First-principles data

## trigonal Mo₂TaSe₂Te₄ [P3m1], with the lattice vectors of Mo₂VSe₂Te₄
r2SCAN+rVV10 results
mean distance to the nearest neighbour: 2.676 Å
mean distance from the Ta site to its 6 nearest neighbours: 2.603 Å

## tetragonal Sc₅GeTe₄ [I4/m], [100]–[001] shear strain: +3%
DFT-r2SCAN results
mean distance to the nearest neighbour: 2.779 Å
shortest distance from Sc to its first shell of neighbours: 2.644 Å
longest distance from Sc to its first shell of neighbours: 3.131 Å

## cubic MoRu₁₂ intermetallic [Im3̄], +1.5% (001) biaxial strain, out-of-plane dimension fixed
DFT-r2SCAN results
mean distance to the nearest neighbour: 2.605 Å
shortest distance from Mo to its first shell of neighbours: 2.666 Å
longest distance from Mo to its first shell of neighbours: 2.697 Å

## anti-Ruddlesden–Popper Ca₄As₂O, +1.5% (100) biaxial strain, out-of-plane dimension fixed
DFT-HSE06 results
mean distance to the nearest neighbour: 2.605 Å
shortest distance from O to its first shell of neighbours: 2.273 Å
longest distance from O to its first shell of neighbours: 2.307 Å

## Cs2CuMnI5Cl [Fmm2], spins 120° spiral
DFT-PBEsol results
mean distance to the nearest neighbour: 2.774 Å

## rhombohedral Sc₂Co₃Sn₂ intermetallic [R3m], with the lattice vectors of Ti₂Co₃Sn₂
DFT-PBEsol results
mean distance to the nearest neighbour: 2.534 Å
mean distance from the Sc site to its first shell of neighbours: 2.693 Å

## orthorhombic scandium tin germanide (Sc₄Sn₃Ge) [Pmm2], with the lattice vectors of Sc₄Ga₃Ge
DFT-r2SCAN results
mean distance to the nearest neighbour: 2.730 Å
mean distance from the Sn site to its 9 nearest neighbours: 2.867 Å

## hexagonal Au₅Cd intermetallic [P6̄2m], with the lattice vectors of Au₅Zn
DFT-r2SCAN results
mean distance to the nearest neighbour: 2.873 Å
mean distance from the Cd site to its 12 nearest neighbours: 2.889 Å